Simulation summary

When the HfSi(210) surface reaction SiCl<sub>3</sub>F* → SiCl<sub>2</sub>F* + Cl* (Si-terminated slab, cell edges b < c < a) is calculated with rev-vdW-DF2 (remark: this method missed its lab check; the saddle is mainly another motion than the bond's breaking), the E<sub>a</sub> from the adsorbed reactant is 0.18 eV and the transition-state level on the energy profile, with the gas-phase reactant as zero is -0.43 eV. We ran r2SCAN+rVV10//rev-vdW-DF2 on the reaction Ti(CH3NCH2)(N(CH3)2)* → Ti(N(CH3)2)* + CH3NCH2* on Al-terminated Al3Ti(110) precovered with 8.6 C per nm² (in-plane cell area 1.4 nm²) (remark: the same calculation in rev-vdW-DF2 missed its lab check on clean surfaces' barriers; the surface itself rearranges; the layer rearranges into a higher form than its reference, and a lower one may exist; the layer has a lower arrangement that the search missed; the barrier may be too high, as the path starts above the reactants' lowest state; may include a further rebuilding of the surface) and found that its E<sub>a</sub> from the adsorbed reactant is 1.76 eV. We ran optB88-vdW//rev-vdW-DF2 on the transfer of one chlorine atom from SiH<sub>2</sub>Cl<sub>2</sub>* to the surface, leaving SiH<sub>2</sub>Cl*, on CoSi(100) (Co/Si-terminated, 4.3 preadsorbed PF<sub>3</sub>/nm²) (in-plane cell area 1.17 nm²) (remark: the same calculation in rev-vdW-DF2 missed its lab check on clean surfaces' barriers; the barrier may be too low, as DFT didn't follow the whole path) and found that its E<sub>a</sub> from the adsorbed reactant is 0.83 eV, its activation energy of the reverse reaction from the separately adsorbed products is 1.22 eV, its transition-state level on the energy profile, with the gas-phase reactant as zero is -0.07 eV and its coverage-induced shift of the transition-state energy from its clean-surface value, both relative to the gas phase is 1.12 eV. When the reaction Ni(dmap)2* → Ni(dmap)* + dmap* on Ni/Si-terminated NiSi(111) precovered with 10.4 O per nm² (1.54 nm² cell, dmap: 1-dimethylamino-2-propoxide) is calculated with RPBE//rev-vdW-DF2 (remark: the surface itself rearranges; the layer rearranges into a lower form than its reference; an adsorbed state may be short-lived; the layer has a lower arrangement that the search missed; the barrier may be far too high, as the path may not begin at the reactant's lowest pose; counts from the reactant's rearranged layer; the top may be too high, as its layer is in a higher form than the reactant's; may include a further rebuilding of the surface; a lower path may have been missed), the E<sub>a</sub> from the adsorbed reactant is 1.99 eV. We ran RPBE//rev-vdW-DF2 on the reaction cyclo[CH2CHCHCH2CHCHCHCH]* → cyclo[CCH2CHCHCHCHCH2CH]* + H* on Al/Cu-terminated θ-CuAl2(101) (remark: the surface itself rearranges; the reactant is unbound in this method, so this means little) and found that its E<sub>a</sub> from the adsorbed reactant is 1.30 eV. We ran rev-vdW-DF2 on the reaction TaF5* → TaF4* + F* on Si-terminated TaSi2(10-12) precovered with 6.5 CH3 per nm² (1.53 nm² cell) (remark: this method missed its lab check on clean surfaces' barriers; the surface itself rearranges; the layer rearranges into a higher form than its reference, and a lower one may exist; getting through the layer probably has a higher barrier) and found that its E<sub>a</sub> from the adsorbed reactant is 0.67 eV and its transition-state level on the energy profile, with the gas-phase reactant as zero is 0.24 eV. We ran r2SCAN+rVV10//rev-vdW-DF2 on Mo(NH<sub>3</sub>)I<sub>2</sub>* → MoI<sub>2</sub>* + NH<sub>3</sub>* on the Mo/N-terminated β-Mo<sub>2</sub>N(001) surface (remark: the same calculation in rev-vdW-DF2 missed its lab check; the barrier may be far too high, as the path may not begin at the reactant's lowest pose) and found that its E<sub>a</sub> from the adsorbed reactant is 0.70 eV. We ran r2SCAN+rVV10//rev-vdW-DF2 on the reaction Ru(Me-amd)2(CO)2* → Ru(Me-amd)(CO)2* + Me-amd* on Ru(10-15) precovered with 5.9 CH3 per nm² (1.69 nm² cell, Me-amd: N,N'-dimethylacetamidinate) (remark: the same calculation in rev-vdW-DF2 missed its lab check on clean surfaces' barriers; the layer rearranges into a higher form than its reference, and a lower one may exist; the search may have missed a lower arrangement of the layer) and found that its E<sub>a</sub> from the adsorbed reactant is 0.10 eV, its transition-state level on the energy profile, with the gas-phase reactant as zero is -2.56 eV and its coverage-induced shift of the transition-state energy from its clean-surface value, both relative to the gas phase is 3.76 eV. We ran rev-vdW-DF2 on the elementary step AlH<sub>2</sub>F* + * → AlH<sub>2</sub>* + F* on NiAl(100) with Al termination (remark: this method missed its lab check) and found that its E<sub>a</sub> from the adsorbed reactant is 0.39 eV and its transition-state level on the energy profile, with the gas-phase reactant as zero is -2.20 eV. We ran optB88-vdW//rev-vdW-DF2 on the reaction HI* → H* + I* on Si-terminated NbSi2(10-12) precovered with 5.2 I per nm² (1.53 nm² cell) (remark: the same calculation in rev-vdW-DF2 missed its lab check on clean surfaces' barriers; the surface itself rearranges; the saddle is mainly another motion than the bond's breaking) and found that its E<sub>a</sub> from the adsorbed reactant is 0.18 eV, its activation energy of the reverse reaction from the separately adsorbed products is 1.36 eV and its coverage-induced shift of the transition-state energy from its clean-surface value, both relative to the gas phase is -0.14 eV. We ran RPBE//rev-vdW-DF2 on COOH* → CO* + OH* on the Si-terminated ZrSi<sub>2</sub>(021) surface (c < a < b) (remark: the barrier may be too low, as DFT didn't follow the whole path) and found that its E<sub>a</sub> from the adsorbed reactant is 0.74 eV. When the ring-opening step cyclo[CCCHCH(O)CH]* -> CHCCCHCHO* on the Rh(100) surface is calculated with r2SCAN+rVV10//rev-vdW-DF2 (remark: the same calculation in rev-vdW-DF2 missed its lab check), the E<sub>a</sub> from the adsorbed reactant is 1.24 eV.